## GeSi7C2 (R3m)
PET-MAD-S 1.6 (machine-learned potential) results
volume: 16.3 Å^3/atom

## Sn4CdTe5 (I4)
PBEsol results
volume: 30.2 Å^3/atom

## InGa4AlSb6 (P3m1)
HSE06 results
computed band gap Eg: 0.48 eV

## AgCd3Pt6 (Pm)
PET-MAD-S 1.6 (machine-learned potential) results
bulk elastic modulus: 157 GPa

## AlGa6AsSb6 (Imm2)
PBEsol results
lowest q = 0 optical phonon frequency ν_opt (minus sign if imaginary): 38.06 cm-1

## Rb4SSe (R-3m), cell parameters taken from K4SSe
HSE06 results
computed band gap Eg: 3.17 eV

## Pd2Au3Ni3 (C222)
WC results
density of states within about 0.4 eV of the Fermi energy: 1.342 states/eV per atom
spin polarisation of the electronic states near the Fermi level: -51.01 %
highest spin moment of any atom: 0.694 Bohr magnetons

## SbPSSe2 (Cm)
HSE06+D3(BJ) results
remark: doubtful: the cell and its end members may not have kept one structure
P2SSe2–Sb2SSe2 mixing energy (C2/m endmembers as reference): 47.70 meV/atom